DFT results

1. Ca$_{2}$Sb in I4/mmm, no. 139: PET-OMAD-S (machine-learned potential) bulk modulus 36 GPa
2. MgHgSeTe in R3m: GGA-PBE (remark: without LO-TO splitting) top optical phonon 232 cm⁻¹
3. BaNi$_{2}$B$_{2}$O$_{7}$ in Cmcm, no. 63: PBE+U net moment 0.0 μB per atom
4. In$_{2}$Ga$_{2}$AlSb$_{5}$ in C222, no. 21: r²SCAN mean electron mass 0.03 electron masses
5. W$_{4}$Mo in R$\bar{3}$m, no. 166, biaxially strained by +2% in the (0001) plane: EAM (force field) volume 16 Å³ per atom
6. Ga2AlAs3 in Imm2, +0.8% biaxial strain in the (001) plane: GFN1-xTB (tight binding) volume 23 Å³ per atom
7. Ti$_{3}$Nb$_{2}$N$_{5}$ in Immm, no. 71, biaxially strained by +2% in the (001) plane: GGA-PBE density of states within about 0.2 eV of the Fermi level 0.478 states/eV per atom
8. Pt$_{2}$Cu$_{3}$Al$_{5}$ in P4/mmm, no. 123: PET-OMat-S (machine-learned potential) (remark: without LO-TO splitting) top optical phonon 363 cm⁻¹